Computed values

Ba2 O4 Tc1 (space group No. 139)
functional: r2SCAN
Tc quadrupolar coupling constant C$_Q$ (absolute value): 15.8 MHz
highest ν$_{NQR}$(Tc): 2.64 MHz

RuZnGe4 (space group I4/mcm)
functional: r2SCAN
Ge quadrupolar coupling constant C$_Q$ (absolute value): 22.9 MHz
highest ν$_{NQR}$(Ge): 3.68 MHz

Ba2UCu2As4 (space group C2/m)
functional: r2SCAN+rVV10
Cu quadrupolar coupling constant C$_Q$ (absolute value): 11.7 MHz
highest ν$_{NQR}$(Cu): 5.90 MHz

Mg2BrCl3 (space group R-3m)
functional: r2SCAN+rVV10
Cl quadrupolar coupling constant C$_Q$ (absolute value): 5.17 MHz
highest ν$_{NQR}$(Cl): 2.64 MHz

C$_{13}$H$_{19}$NO$_4$S (space group No. 4)
functional: r2SCAN+rVV10
S quadrupolar coupling constant C$_Q$ (absolute value): 7.75 MHz
highest ν$_{NQR}$(S): 4.00 MHz

Ga3 Ti1 Zn3 (space group No. 166)
functional: r2SCAN
Zn quadrupolar coupling constant C$_Q$ (absolute value): 23.1 MHz
highest ν$_{NQR}$(Zn): 6.64 MHz
V$_{zz}$ at the Ga nucleus: -11.0 ×10²¹ V/m²
Ga quadrupolar asymmetry parameter η$_Q$: 0.28
Ga quadrupolar coupling constant C$_Q$ (absolute value): 45.5 MHz
highest ν$_{NQR}$(Ga): 23.1 MHz

Cl2 Fr5 Nb1 S4 (space group No. 38)
functional: r2SCAN+rVV10
Cl quadrupolar coupling constant C$_Q$ (absolute value): 2.54 MHz
highest ν$_{NQR}$(Cl): 1.27 MHz

In1 La2 Ni9 (space group No. 65)
functional: r2SCAN
In quadrupolar coupling constant C$_Q$ (absolute value): 284 MHz
highest ν$_{NQR}$(In): 45.5 MHz

La4CuAl3O12 (space group Im-3m)
functional: r2SCAN
Cu quadrupolar coupling constant C$_Q$ (absolute value): 0.090 MHz
highest ν$_{NQR}$(Cu): 0.045 MHz
V$_{zz}$ at the Al nucleus: -0.33 ×10²¹ V/m²
Al quadrupolar asymmetry parameter η$_Q$: 0.00
Al quadrupolar coupling constant C$_Q$ (absolute value): 1.16 MHz
highest ν$_{NQR}$(Al): 0.349 MHz

Mg2 Sc1 Sn3 (space group No. 65)
functional: r2SCAN
Mg quadrupolar coupling constant C$_Q$ (absolute value): 1.64 MHz
highest ν$_{NQR}$(Mg): 0.488 MHz

CaLa2Si2 (space group P4/mbm)
functional: r2SCAN
La quadrupolar coupling constant C$_Q$ (absolute value): 50.0 MHz
highest ν$_{NQR}$(La): 10.5 MHz
V$_{zz}$ at the Si nucleus: 2.66 ×10²¹ V/m²
Si quadrupolar asymmetry parameter η$_Q$: 0.16

Ge3 La2 Mn1 Rh4 (space group No. 115)
functional: r2SCAN
Mn quadrupolar coupling constant C$_Q$ (absolute value): 17.6 MHz
highest ν$_{NQR}$(Mn): 5.27 MHz

SrAuSb (space group P-6m2)
functional: r2SCAN+rVV10
Sb quadrupolar coupling constant C$_Q$ (absolute value): 308 MHz
highest ν$_{NQR}$(Sb): 92.3 MHz

Ge1 Li2 O3 (space group No. 36)
functional: r2SCAN
Ge quadrupolar coupling constant C$_Q$ (absolute value): 58.6 MHz
highest ν$_{NQR}$(Ge): 9.40 MHz

Mn1 Pd2 Ti1 (space group No. 139)
functional: r2SCAN
Mn quadrupolar coupling constant C$_Q$ (absolute value): 7.13 MHz
highest ν$_{NQR}$(Mn): 2.14 MHz
V$_{zz}$ at the Pd nucleus: -1.88 ×10²¹ V/m²
Pd quadrupolar asymmetry parameter η$_Q$: 0.00
Pd quadrupolar coupling constant C$_Q$ (absolute value): 30.0 MHz
highest ν$_{NQR}$(Pd): 9.00 MHz

Bi1 Mg2 Se1 (space group No. 166)
functional: r2SCAN
Bi quadrupolar coupling constant C$_Q$ (absolute value): 578 MHz
highest ν$_{NQR}$(Bi): 96.4 MHz
V$_{zz}$ at the Se nucleus: 0.25 ×10²¹ V/m²
Se quadrupolar asymmetry parameter η$_Q$: 0.00

Ni2 Y5 Zn1 (space group No. 140)
functional: r2SCAN
Zn quadrupolar coupling constant C$_Q$ (absolute value): 0.827 MHz
highest ν$_{NQR}$(Zn): 0.248 MHz

F8 K3 Ta1 (space group No. 186)
functional: r2SCAN
Ta quadrupolar coupling constant C$_Q$ (absolute value): 903 MHz
highest ν$_{NQR}$(Ta): 193 MHz

S1 Se1 Si1 (space group No. 12)
functional: r2SCAN+rVV10
S quadrupolar coupling constant C$_Q$ (absolute value): 21.2 MHz
highest ν$_{NQR}$(S): 11.3 MHz

Ge1 Te3 V1 (space group No. 2)
functional: r2SCAN+rVV10
V quadrupolar coupling constant C$_Q$ (absolute value): 5.81 MHz
highest ν$_{NQR}$(V): 1.15 MHz

Al2 K1 Rb1 Sn2 (space group No. 99)
functional: r2SCAN
K quadrupolar coupling constant C$_Q$ (absolute value): 1.49 MHz
highest ν$_{NQR}$(K): 0.745 MHz
V$_{zz}$ at the Al nucleus: -1.07 ×10²¹ V/m²
Al quadrupolar asymmetry parameter η$_Q$: 0.20
Al quadrupolar coupling constant C$_Q$ (absolute value): 3.80 MHz
highest ν$_{NQR}$(Al): 1.13 MHz

Cu3CoCl2F6 (space group C2/m)
functional: r2SCAN+U
Cl quadrupolar coupling constant C$_Q$ (absolute value): 26.5 MHz
highest ν$_{NQR}$(Cl): 13.5 MHz

In1 La2 P3 Pd4 (space group No. 115)
functional: r2SCAN
In quadrupolar coupling constant C$_Q$ (absolute value): 295 MHz
highest ν$_{NQR}$(In): 49.2 MHz

Ca3Hf2ZrAs6 (space group C2/m)
functional: r2SCAN
Zr quadrupolar coupling constant C$_Q$ (absolute value): 8.11 MHz
highest ν$_{NQR}$(Zr): 2.43 MHz

Ag3 Ba2 Sb4 Zn1 (space group No. 115)
functional: r2SCAN+rVV10
Zn quadrupolar coupling constant C$_Q$ (absolute value): 2.22 MHz
highest ν$_{NQR}$(Zn): 0.666 MHz

PdAu4In2 (space group Cmmm)
functional: r2SCAN
In quadrupolar coupling constant C$_Q$ (absolute value): 97.5 MHz
highest ν$_{NQR}$(In): 15.8 MHz

F1 O2 Sb1 (space group No. 15)
functional: r2SCAN
O quadrupolar coupling constant C$_Q$ (absolute value): 9.01 MHz
highest ν$_{NQR}$(O): 2.56 MHz
V$_{zz}$ at the F nucleus: 15.9 ×10²¹ V/m²
F quadrupolar asymmetry parameter η$_Q$: 0.21

K4PdO4 (space group I4/m)
functional: r2SCAN
O quadrupolar coupling constant C$_Q$ (absolute value): 4.36 MHz
highest ν$_{NQR}$(O): 1.19 MHz

Ba1 La2 Zn3 (space group No. 123)
functional: r2SCAN
La quadrupolar coupling constant C$_Q$ (absolute value): 25.3 MHz
highest ν$_{NQR}$(La): 5.42 MHz

antiperovskite Sr$_3$GeO (space group No. 62)
functional: r2SCAN+rVV10
O quadrupolar coupling constant C$_Q$ (absolute value): 0.105 MHz
highest ν$_{NQR}$(O): 0.031 MHz

La2Rh4Ga3Ge (space group P-4m2)
functional: r2SCAN
Ge quadrupolar coupling constant C$_Q$ (absolute value): 15.7 MHz
highest ν$_{NQR}$(Ge): 2.61 MHz

Bi2 Mg1 Rb2 Zn1 (space group No. 72)
functional: r2SCAN+rVV10
Mg quadrupolar coupling constant C$_Q$ (absolute value): 1.53 MHz
highest ν$_{NQR}$(Mg): 0.457 MHz
V$_{zz}$ at the Zn nucleus: 0.76 ×10²¹ V/m²
Zn quadrupolar asymmetry parameter η$_Q$: 0.12
Zn quadrupolar coupling constant C$_Q$ (absolute value): 2.25 MHz
highest ν$_{NQR}$(Zn): 0.672 MHz